Crystal & Symmetry & Case & Method & Remark & Result \\
\hline
Nb5Ni & P4/mmm & - & SevenNet-l3i5 (machine-learned potential) & - & Hill-averaged shear modulus G$_{H}$ 33.01 GPa; Hill Young's modulus E$_{H}$ 93.00 GPa; c$_{11}$ 231.0 GPa; c$_{12}$ 141.6 GPa; c$_{13}$ 146.2 GPa; c$_{33}$ 201.0 GPa \\
LaPbSbO$_{6}$ & P312, trigonal & (11$\bar{2}$0) biaxial strain, ε$_{∥}$ = +2%, ε$_{⊥}$ = 0 & r²SCAN & without LO-TO splitting & highest Γ-point phonon frequency 631 cm⁻¹ \\